DFT results

| formula | space group | system | theory | result |
|---|---|---|---|---|
| CaTl2Si2 | P4mm, tetragonal | (110) in-plane biaxial strain of +1% | revPBE+D3(BJ) | strain energy 1.247 meV/atom; average in-plane stress (tensile positive) 0.649 GPa |
| indium monotelluride (InTe) | - | 2D sheet, in the InSe lattice | PBE | harmonic average of the effective mass of holes over crystal directions 0.206 m_e |
| SnSTe | F-43m | - | PBEsol | electronic DOS in a window of about ±0.4 eV centered on the Fermi energy 0.345 states/eV per atom |
| WNbC2 | P4/mmm, tetragonal | - | PBEsol | Debye temperature ΘD from the average sound velocity 629.3 K |
| rock-salt potassium hydride | - | - | PBEsol | calculated smallest direct gap 3.249 eV |
| ordered CdSe0.5Te0.5 | P-4m2, tetragonal | - | BLYP | calculated band gap Eg 0.23 eV |
| ZnGeCl6 | - | sheet, on the lattice of ZnGeBr6 | PBE | lowest optical-branch frequency at the BZ center (negative for an imaginary mode) 39.09 cm^-1 |
| CoNi3Ge2Si2 | Pm, monoclinic | - | PBEsol | atomic volume 12.3 Å³ per atom |
| WMoN2 | Pmma | -1.2% biaxial strain in the (010) plane | PBE | atomic volume 10.0 Å³ per atom |
| VFe2Al | Fm-3m, cubic | - | PBE | formation enthalpy -0.42 eV atom⁻¹ |
| ordered IrGe0.5Si0.5 | P2_1, monoclinic | - | PET-OMat-S (machine-learned potential) | lowest optical-branch frequency at the BZ center (negative for an imaginary mode) 84.57 cm^-1 |
| SrSc2TiO6 | R32, rhombohedral | - | r2SCAN | crystal density 4.208 g/cm^3; average nearest-neighbor distance ⟨dNN⟩ 1.968 angstrom; cell parameter a 5.568 angstrom; c lattice constant 14.17 angstrom; mean Sc-site bond distance (CN = 6) 2.123 angstrom |